DFT results

| Compound | System | Functional | Remark | ¹⁴N nuclear quadrupole coupling constant [MHz] | Local spin population from Voronoi analysis [electrons] |
|---|---|---|---|---|---|
| AlN | C at the N position paired with Ge at the Al position (C<sub>N</sub>–Ge<sub>Al</sub>), charge +1, spin 1/2, about Cs symmetry, nucleus: N with 4 Al at 1.88 to 1.93 Å, 3.09 Å from the atom with the most spin | r2SCAN on HSE06 geometries | - | 0.48 | 0.063 |
| GaN | N on the Ga site (N<sub>Ga</sub>), charge -2, spin 1, about C1 symmetry, nucleus: N with 1 N at 1.27 Å and 2 Ga at 1.91 to 1.92 Å, 1.27 Å from the atom with the most spin | r2SCAN on HSE06 geometries | the state is in doubt; the ground state is unsure | -1.56 | 0.553 |
| h-BN | B on the N site paired with Mg at the B position (B<sub>N</sub>–Mg<sub>B</sub>), at the measured lattice, charge +2, spin 1/2, about Cs symmetry, nucleus: N with 3 B at 1.45 to 1.49 Å, 3.11 Å from the atom with the most spin, mean of 2 alike | r2SCAN on HSE06 geometries | - | 0.97 | 0.024 |